DFT results

Q: What does scalar-relativistic CCSD(T) give for an isolated pair of neutral Kr and Ba atoms (lowest electronic state found, head-on collision, by centre-of-mass energy) (remark: not checked against measurements)?
A: The distance of closest approach (at 1000 eV) is 0.699 Å and the distance of closest approach (at 3000 eV) is 0.4909 Å.

Q: What does rev-vdW-DF2//r²SCAN+rVV10 give for the reaction Cl* + H* → HCl(g) (recombinative desorption) with one atom from each of two neighbouring top atoms that aren't dimerised (GeH-Cl and GeH-H) on Ge(001)-2×1, otherwise covered with H, at −3.0% in-plane strain (2.41 nm² cell) (remark: not checked against measurements)?
A: The reaction energy (to the separated products) is 0.45 eV, the reaction energy (to the adsorbed products, before desorption) is 0.31 eV and the desorption energy of the gaseous product is 0.14 eV.

Task: estimate the transition-state theory on r²SCAN+rVV10 result for the reaction O-H* + MoCp2H2 → O-MoH2(C5H5)* + CpH (MoCp2H2 = bis(cyclopentadienyl)dihydridomolybdenum) at a full inhibitor layer of acetylacetone (enol) (bound by Hacac + OH* → C5H7O2* + H2O; 3.6 per nm²), less one molecule per cell, on amorphous Al2O3 film surface with an areal OH density of 7.2/nm² (1.11 nm² cell, gas at 10 Pa) (remark: not checked against measurements; an unconfirmed saddle; one patch of a glass that a learned potential made; the separated products may be too high; the slab has a lower form; with estimated vibrations).
Answer: log10 of the net rate per site in s⁻¹, ignoring competing reactions (150 °C) -23.7, log10 of the net rate per site in s⁻¹, ignoring competing reactions (250 °C) -19.3 and log10 of the net rate per site in s⁻¹, ignoring competing reactions (350 °C) -16.2

Q: What does harmonic transition-state theory on rev-vdW-DF2 give for the reaction cyclo[CH2CH2CH2CH2CH2]* → cyclo[CH2CH2CH2CH2CH]* + H* on Rh(211) (remark: this method missed its lab check on barriers)?
A: The log10 of the forward rate constant in s⁻¹ (200 °C) is 10.0, the log10 of the forward rate constant in s⁻¹ (300 °C) is 10.4, the log10 of the forward rate constant in s⁻¹ (400 °C) is 10.6, the log10 of the backward rate constant in s⁻¹ (300 °C, per site at unit coverages) is 6.0 and the log10 of the reaction probability per collision from the gas (300 °C) is -0.2.

Task: estimate the rev-vdW-DF2 result for CF3 adsorbed on Ir(211).
Answer: net Bader charge on the adsorbate -0.36 e, work function change on adsorption (one adsorbate per 1.09 nm²) 0.35 eV and highest harmonic wavenumber of the adsorbate 1056 cm-1

Task: estimate the detailed balance with unit sticking on r²SCAN+rVV10//rev-vdW-DF2 result for CH3CH(CH3)NCH2 adsorbed on Al/Co-terminated CoAl(110) (remark: the same calculation in rev-vdW-DF2 missed its lab check on binding energies; the slab's lower magnetic state isn't used).
Answer: log10 of the desorption rate constant in s⁻¹ (200 °C) -7.6, log10 of the desorption rate constant in s⁻¹ (300 °C) -3.0 and log10 of the desorption rate constant in s⁻¹ (400 °C) 0.1

Q: What does ωB97M-V//ωB97X-D3(BJ) give for the dissociation of SeH(CF3)⁺ into SeH⁺ and CF3 in the gas phase (remark: not checked against measurements)?
A: The dissociation energy at 0 K is 2.56 eV.

Task: estimate the LDA result for aluminum-doped Hf0.5Zr0.5O2, monoclinic P21/c polymorph, 18.8% cation-site substitution, 4.69% of O sites vacant as compensation (stress-free, one quasi-random Hf13Zr13Al6O61 cell).
Answer: mean static permittivity (at fixed strain) 18.6, lowest principal static permittivity (at fixed strain) 16.2, middle principal static permittivity (at fixed strain) 19.0 and highest principal static permittivity (at fixed strain) 20.4

Q: What does PBEsol ΔSCF on HSE06 geometries give for a Si atom (bonded to 1 H at 1.48 Å and 3 N at 1.75 to 1.81 Å; 1.0 Å into the amorphous Si3N4 from the interface at the N face (000-1) of Al0.25Ga0.75N) in a stack of Si3N4/Al0.25Ga0.75N system (polar Al0.25Ga0.75N orientations) (remark: atoms' shifts narrowly missed their lab check; one small model of the interface; the frozen core made Si's shifts 12% too large in test molecules)?
A: The core-level Si 2p binding-energy shift (relative to the mean line inside the amorphous Si3N4) is -0.15 eV, the initial-state part of the Si 2p shift (relative to the mean line inside the amorphous Si3N4) is -0.11 eV and the final-state (screening) part of the Si 2p shift (relative to the mean line inside the amorphous Si3N4) is -0.04 eV.

Task: estimate the HSE06 (partly with r²SCAN force constants) + T-matrix and Boltzmann transport result for substitutional nickel on the tin site (Ni_Sn) in rutile tin dioxide (space group P4_2/mnm) (neutral, 1e20 defects/cm³) (remark: the same calculation in r2SCAN missed its lab check).
Answer: mean phonon-defect scattering rate from the force-constant change alone (1.5 THz) 0.32 ns⁻¹, mean phonon-defect scattering rate from the force-constant change alone (2 THz) 1.1 ns⁻¹, mean phonon-defect scattering rate from the force-constant change alone (3 THz) 14 ns⁻¹, mean phonon-defect scattering rate from the force-constant change alone (4 THz) 50 ns⁻¹, mean phonon-defect scattering rate from the force-constant change alone (6 THz) 57 ns⁻¹ and mean phonon-defect scattering rate from the force-constant change alone (8 THz) 80 ns⁻¹

Q: What does r²SCAN+rVV10 give for one Hf atom on free-standing pristine monolayer 1T-HfS2 (where it lands) (remark: this method missed its lab check)?
A: The distance from the sheet's mid-plane is 2.40 Å.

Q: What does harmonic transition-state theory on rev-vdW-DF2 give for the dissociation of adsorbed CH3CHCH2 into adsorbed CH3CHCH and H on Ru(10-11) (remark: this method missed its lab check on barriers)?
A: The log10 of the forward rate constant in s⁻¹ (200 °C) is 10.8, the log10 of the forward rate constant in s⁻¹ (300 °C) is 11.2, the log10 of the forward rate constant in s⁻¹ (400 °C) is 11.4, the log10 of the backward rate constant in s⁻¹ (300 °C, per site at unit coverages) is 6.9 and the log10 of the reaction probability per collision from the gas (300 °C) is 0.0.